r2SCAN+D3(BJ) run on SnO2 (I-4) (remark: doubtful: it includes the strain energy of another functional's geometry) finished: formation enthalpy = -1.4 eV/atom; vs expt.: SnO2 (P42/mnm): formation enthalpy -577.6 kJ/mol, or -1.995 eV/atom (298 K)
DFT-PBE run on MoTaS2Se2 (P-6m2) finished: density of states within about 0.2 eV of the Fermi energy = 0.442 states/eV per atom
vdW-DF-cx run on W4S5Te3 (P3m1), +2% [1-100] uniaxial strain, lateral dimensions fixed finished: strain energy = 4.098 meV/atom, uniaxial stress (+ tensile, − compressive) = 3.608 GPa
DFT-PBEsol run on BaAl4 (I4/mmm) finished: density of states within about 0.2 eV of the Fermi energy = 0.276 states/eV per atom